Simulation summary

Crystal & Theory & Remark & Result \\
\hline
single tungsten vacancy in a freestanding 2H-WSe$_{2}$ monolayer at a biaxial tensile strain of 2% & r2SCAN+rVV10 & not checked against measurements & ΔH$_{f}$(q = 0) vs bcc W 5.18 eV; ΔE$_{f}$, neutral charge state, W-rich conditions 5.18 eV; ΔE$_{f}$, neutral charge state, Se-rich conditions 3.59 eV \\
substitutional Sb on the Ga site in freestanding GaS monolayer & rev-vdW-DF2 & a lower bound, as the guest's own compounds aren't counted; not checked against measurements & Ga-rich formation energy for charge state q = 0, with antimony supplied from solid Sb 2.60 eV; S-rich formation energy for charge state q = 0, with antimony supplied from solid Sb 1.32 eV \\
O2 on Se's site in free-standing monolayer InSe & r2SCAN+rVV10 & a lower bound, as the guest's own compounds aren't counted; not checked against measurements & formation energy of the neutral defect under In-rich conditions, with μ_O referenced to O$_{2}$ gas -4.19 eV; formation energy of the neutral defect under Se-rich conditions, with μ_O referenced to O$_{2}$ gas -2.99 eV \\
an adatom of F on free-standing monolayer 2H-MoSe2 & hybrid DFT (HSE06) & not checked against measurements & E$_{form}$ (neutral, from F$_{2}$ gas) -0.47 eV \\
Cr on Mo's site beside a vacancy of Te in free-standing monolayer 2H-MoTe2 & rev-vdW-DF2 & a lower bound, as the guest's own compounds aren't counted; not checked against measurements & energy of formation when neutral, molybdenum-rich, taking chromium from its bcc crystal 2.72 eV; energy of formation when neutral, tellurium-rich, taking chromium from its bcc crystal 2.46 eV \\
Mo-substitutional Au in freestanding ML 2H-MoS$_{2}$ & r2SCAN+rVV10 & a lower bound, as the guest's own compounds aren't counted; not checked against measurements & formation energy of the neutral defect under Mo-rich conditions, with μ_Au referenced to fcc Au 7.09 eV; formation energy of the neutral defect under S-rich conditions, with μ_Au referenced to fcc Au 4.32 eV \\
free-standing single layer of 1T-SnS$_{2}$ with one adsorbed nitrogen atom & r2SCAN+rVV10 & the same atoms are lower as another defect; not checked against measurements & E$_{form}$ (neutral, from N$_{2}$ gas) 2.69 eV \\
S on Se's site in free-standing monolayer GaSe & r2SCAN+rVV10 & not checked against measurements & formation energy when neutral (from α-S and solid Se) -0.18 eV \\